{"formula": "trigonal N3ScZr2", "sg": "P-3m1, No. 164", "xc": "r2SCAN+SOC", "density of states within about 0.2 eV of the Fermi energy [states/eV per atom]": 0.258}
{"formula": "(001)-oriented cubic Ga12Mg surface", "sg": "Im-3, No. 204", "case": "slab thickness = 3.9 Å", "xc": "mTASK", "remark": "doubtful", "density of states within about 0.2 eV of the Fermi energy [states/eV per atom]": 0.395}
{"formula": "Ti4CoCu3", "sg": "I4mm", "case": "(100) surface, 10.7 Å film", "xc": "GGA-PBEsol", "density of states within about 0.2 eV of the Fermi energy [states/eV per atom]": 0.864}
{"formula": "Mg3In2Ga", "case": "(010) film, about 14 Å thick ({110} on the underlying tetragonal axes), with Pb for the outermost Ga", "xc": "HISS", "remark": "doubtful", "density of states within about 0.2 eV of the Fermi energy [states/eV per atom]": 0.387}
{"formula": "(10-10)-oriented hexagonal CoFeSi surface", "sg": "P-62m, No. 189", "case": "slab thickness = 10.1 Å", "xc": "HISS", "remark": "doubtful: the run may have ended in a false, metastable or unconverged electronic or spin state", "density of states within about 0.2 eV of the Fermi energy [states/eV per atom]": 0.133, "spin polarization ratio near the Fermi energy [%]": 94.72, "maximum spin magnetic moment on a single atom [Bohr magnetons]": 3.112}
{"formula": "(001)-oriented monoclinic Cu6MnPt2 surface", "sg": "C2/m, No. 12", "case": "slab thickness = 11.1 Å", "xc": "GGA-PBEsol", "remark": "not the ground state", "density of states within about 0.2 eV of the Fermi energy [states/eV per atom]": 0.401, "spin polarization ratio near the Fermi energy [%]": 1.84, "maximum spin magnetic moment on a single atom [Bohr magnetons]": 3.555}
{"formula": "Ni2TlSe2", "sg": "I4/mmm", "case": "(101) surface, 11.0 Å film", "xc": "GGA-PBEsol", "density of states within about 0.2 eV of the Fermi energy [states/eV per atom]": 0.859}
{"formula": "Sc3RhGa3Si2", "sg": "P-62m", "case": "(10-10) surface, 22.6 Å film", "xc": "GGA-PBEsol", "density of states within about 0.2 eV of the Fermi energy [states/eV per atom]": 0.357}